DFT-r2SCAN predicts that Zr₂PdCu₃In₂ (space group P4̄m2) has a resistivity × MFP, worst axis of 21.5 ×10⁻¹⁶ Ω m².
r2SCAN+rVV10 gives Sc₃BiSb₂ (space group C2/c) a resistivity × MFP, worst axis of 51.5 ×10⁻¹⁶ Ω m².
r2SCAN+rVV10 predicts that Y₂ScTe₄ (space group C2/m) has a resistivity × MFP, worst axis of 548 ×10⁻¹⁶ Ω m².
DFT-r2SCAN gives YNiZn (space group Pmma) a resistivity × MFP, worst axis of 25.9 ×10⁻¹⁶ Ω m².